U4K3O12 [No. 229] by the filling of voids (a learned potential's choice of filling) => Li atoms taken up per formula unit 1
Ga4PbO7 [No. 31] by the filling of voids (a learned potential's choice of filling) => Li atoms taken up per formula unit 1
Ta2BaO6 [No. 51], element: Li by the filling of voids (r2SCAN) => Li atoms taken up per formula unit 0.5
KUO3 [Pm-3m] by the filling of voids (the only filling that fitted) => Li atoms taken up per formula unit 3